Computed values

Cd4Hg2SSe5 in No. 8, neutral sulfur self-interstitial, 36-atom host supercell; PBE; calculated energy gap between occupied and unoccupied states: 0.134 eV; calculated largest Eg near the Fermi energy: 0.218 eV